We ran r²SCAN+U shifted to the HSE06 gap on NiOsF<sub>6</sub> (No. 148) and found that its calculated onset above band gap is 0.08 eV, its onset of direct absorption at 10 per μm is 4.14 eV, its direct absorption at 589 nm is 0.00 per μm and its efficiency of an ideal solar cell 0.5 μm thick by direct absorption is 6.5 %. When Nb<sub>2</sub>V<sub>4</sub>W<sub>5</sub> (No. 2) is calculated with r2SCAN, the states at the Fermi level is 0.87 per eV per atom. We ran r2SCAN on Hf4TlInC2 (P-6m2) and found that its electrons per atom (filled shells, Hf 5d) is 2.9, its electrons per atom (filled shells, Tl 6s) is 1.3, its band centre from the Fermi level (filled shells, Tl 6s) is -6.63 eV, its electrons per atom (filled shells, Tl 6p) is 2.2, its band centre from the Fermi level (filled shells, Tl 6p) is -2.61 eV and its electrons per atom (filled shells, In 5s) is 1.1. We ran HSE06 on K<sub>2</sub>TiF<sub>6</sub> (No. 225) and found that its calculated least direct gap is 7.29 eV and its calculated band gap with spin-orbit coupling is 7.28 eV.